First-principles data

When a nanosheet of magnesium manganese oxide MgMn2O8 (space group P-3m1) (N = 2 layers) is calculated with HSE06+D3, the E_vac − E_VBM is 9.45 eV.

When the (11-20) surface of KGeVCl6 (space group P312) (13.0 Å film) is calculated with DFT-HSE06, the E_vac − E_VBM is 6.97 eV.

We ran r2SCAN+D3(BJ) on the (10-10) surface plane of barium palladium oxide BaPdO3 (space group P6_3mc) (d_slab = 4.9 Å) and found that its E_vac − E_VBM is 3.64 eV.

We ran DFT-PBEsol on the (010) surface plane of tin mercury selenide SnHg3Se4 (space group Pmn2_1) (d_slab = 15.0 Å) and found that its E_vac − E_VBM is 4.64 eV.

When the (11-20) surface plane of beryllium mercury sulfide BeHgS2 (space group R3m) (d_slab = 5.6 Å) is calculated with MS-PBEl, the E_vac − E_VBM is 5.96 eV.

When the (11-20) surface plane of In5NP4 (space group R3m) (d_slab = 4.0 Å) is calculated with r2SCAN+D3(BJ)-ATM, the E_vac − E_VBM is 5.66 eV.

When the (010) surface of BiGaSe3 (space group P21/m) (7.8 Å film) is calculated with DFT-PBEsol (remark: doubtful: the cells may differ in a second way, such as a distortion that only some of them made, so their differences needn't come from the stated change), the E_vac − E_VBM is 5.36 eV.

When the (001) surface plane of silver sulphite (Ag2SO3) (space group P2_1/c) (d_slab = 9.4 Å) is calculated with WC, the E_vac − E_VBM is 5.92 eV.